First-principles data

elementary step SiHCl3* → SiHCl2* + Cl* on the Si termination of tetragonal MoSi2(112) at 12.1 nm⁻² O precoverage, 1.24 nm² cell by rev-vdW-DF2 (remark: this method missed its lab check on clean surfaces' barriers; the layer has a lower arrangement that the search missed; the surface itself rearranges; may include a further rebuilding of the surface; the barrier may be too low, as DFT didn't follow the whole path) -> transition-state energy relative to the gas-phase reactant 0.77 eV
the reaction Ir(MeCp)(cod)* → Ir(MeCp)* + cod* on Ir(111) precovered with 7.4 O per nm², 1.61 nm² cell, cod: 1,5-cyclooctadiene by optB88-vdW//rev-vdW-DF2 (remark: the same calculation in rev-vdW-DF2 missed its lab check on clean surfaces' barriers; DFT didn't follow the whole path) -> transition-state energy relative to the gas-phase reactant 0.25 eV
the reaction (CH3)3CNH2* → CH3C(CH2)(CH3)NH2* + H* on Rh(111) precovered with 2.5 Me-amd per nm², 1.57 nm² cell, Me-amd: N,N'-dimethylacetamidinate by r²SCAN+rVV10//rev-vdW-DF2 (remark: the same calculation in rev-vdW-DF2 missed its lab check on clean surfaces' barriers; any barrier to entering the layer is left out; the slab's lower magnetic state isn't used) -> transition-state energy relative to the gas-phase reactant -0.66 eV
bond-breaking step HCOOH* → HCO* + OH* on Mo(321) with a pre-adsorbed (Cp) layer of 2.4 nm⁻², 1.67 nm² cell by r²SCAN+rVV10//rev-vdW-DF2 (remark: the same calculation in rev-vdW-DF2 missed its lab check on clean surfaces' barriers; the layer has a lower arrangement that the search missed; any barrier to entering the layer is left out) -> transition-state energy relative to the gas-phase reactant -1.77 eV